Simulation summary

formula; space group; theory; shear modulus [GPa]; Young's modulus [GPa]; Poisson ratio; density [g/cm³]; hydrostatic bulk modulus [GPa]; universal anisotropy index
Sr-Ir-Cu-Al compound SrIrCuAl5; Imm2; DFT-r2SCAN; 57.0; 140; 0.22; 5.41; 83.5; 0.14